formula & system & method & remark & reaction energy of the ligand uptake step [eV] \\
\hline
uncovered amorphous HfO2 surface & reaction Hf(OCH3)* + CH3OH(g) → Hf(OCH3)2* + H* (on O) at a top Hf atom (originally bonded to 5 O), in-plane supercell area: 1.19 nm2 & RPBE//r2SCAN+rVV10 & not checked against measurements; a state may be metastable; one patch of a glass that a learned potential made & -0.47 \\